{"formula": "rock-salt tantalum(IV) carbide", "case": "Ag atom occupying a Ta lattice site, substitution level 1/27", "xc": "PBEsol", "ΔE_sub [eV]": 5.82}